CH4_ads → CH3_ads + H_ads on silicon-terminated TiSi2(111) with the C54 structure | rev-vdW-DF2 (remark: this method missed its lab check) | activation energy (Ea) relative to the adsorbed reactant state: 1.38 eV | TS energy vs. gas-phase reactant: 1.25 eV
dissociation of adsorbed Al(CH3CH(CH2)CH3)2Cl into adsorbed Al(CH3CH(CH2)CH3)Cl and CH3CH(CH2)CH3 on Al-terminated Al3Ti(110) | optB88-vdW//rev-vdW-DF2 (remark: the same calculation in rev-vdW-DF2 missed its lab check; the saddle has no imaginary mode on a rigid slab) | activation energy (Ea) relative to the adsorbed reactant state: 0.14 eV | TS energy vs. gas-phase reactant: -1.35 eV
the reaction Mo(HF)(NH)F* → Mo(NH)F* + HF* on Mo/N-terminated β-Mo2N(001) | rev-vdW-DF2 (remark: this method missed its lab check) | activation energy (Ea) relative to the adsorbed reactant state: 0.27 eV
fragmentation of adsorbed Ta(CH3)F4 into TaF4 and CH3 adspecies on Al-terminated Al3Ta(110) | r²SCAN+rVV10//rev-vdW-DF2 (remark: the same calculation in rev-vdW-DF2 missed its lab check) | activation energy (Ea) relative to the adsorbed reactant state: 0.37 eV